| compound | case | theory | remark | log10 of the permeability in mol/(m s Pa) (dilute gas, 25 °C, median over 5 cells) | log10 of the permeability in mol/(m s Pa) (dilute gas, 200 °C, median over 5 cells) | log10 of the permeability in mol/(m s Pa) (dilute gas, 400 °C, median over 5 cells) |
|---|---|---|---|---|---|---|
| amorphous-phase As₂Se₃ | one CO molecule | transition-state theory on rev-vdW-DF2 on r²SCAN+rVV10 geometries | not checked against measurements; a learned potential made the glass; uncertain by an order of magnitude or more; a real film may be far more permeable; in some cells a lower path may be missing, or one of the path's saddles is unconfirmed, so the barrier may be too low | -27.7 | -23.1 | -20.7 |